First-principles data

InGaZnO4, recoiling O atom, layered, Ga/Zn-ordered structure, axes b < a < c, bonded to 1 Ga and 3 In, 182-atom cell at 0 K, kicked about 3° off [010], 43° from pointing at a bonded neighbour, on a line that passes 0.2 Å from the O atom 3.3 Å ahead | r2SCAN molecular dynamics (remark: this method missed its lab check in oxides; may be off, as a trajectory didn't conserve energy well; may depend on the k-points and the cell's size; from the kinematics of one head-on collision with a free atom) | minimum hydrogen ion kinetic energy to reach the recoil threshold for any stable defect: 67.3 eV | minimum helium ion kinetic energy to reach the recoil threshold for any stable defect: 23.4 eV | minimum boron ion kinetic energy to reach the recoil threshold for any stable defect: 15.6 eV | minimum fluorine ion kinetic energy to reach the recoil threshold for any stable defect: 15.1 eV | minimum argon ion kinetic energy to reach the recoil threshold for any stable defect: 18.4 eV | minimum arsenic ion kinetic energy to reach the recoil threshold for any stable defect: 25.9 eV